DFT results

Task: estimate the PBEsol result for ordered Hf0.5Zr0.5Ag (P4mm).
Answer: near-Fermi-level density of states (DOS, window half-width ≈ 0.2 eV) 0.538 states/eV per atom and ⟨v_F⟩ 4.791 10⁵ m/s

Q: What does optPBE-vdW give for a (100) thin film of ZrMo4 (~7 Å thick ({210} of the parent cubic lattice), outermost Mo replaced by Nb) (remark: doubtful)?
A: The near-Fermi-level density of states (DOS, window half-width ≈ 0.2 eV) is 1.026 states/eV per atom.

Q: What does HSE06 give for the Ru5Ni3 (11-20) surface (P-6m2) (6.6 Å slab)?
A: The near-Fermi-level density of states (DOS, window half-width ≈ 0.2 eV) is 0.951 states/eV per atom.

Task: estimate the PBEsol result for LaPdAgSn2 (P4/nmm).
Answer: near-Fermi-level density of states (DOS, window half-width ≈ 0.2 eV) 0.424 states/eV per atom, VRH shear modulus G 30.61 GPa, VRH Young's modulus 82.69 GPa, elastic stiffness coefficient c11 134.6 GPa, elastic stiffness coefficient c12 54.64 GPa and elastic stiffness coefficient c13 82.21 GPa